Calculated properties

Crystal, Space group, System, Method, Result
SnIn₃AgAu, Pmm2, at 4.5 GPa, PET-MAD-S 1.6 (machine-learned potential), lowest optical phonon at the zone centre (negative if imaginary) 42.46 cm⁻¹
LaMgNi2Ga2, P-3m1, at 9 GPa, r2SCAN, volume 16.5 Å³ per atom
CuAl2-type iron digermanide, -, +0.8% biaxial strain in the (110) plane, LDA, net magnetic moment 0.38 μB per atom
CuCsC₂, P4₂/mmc, -, HSE06, computed smallest direct gap 2.963 eV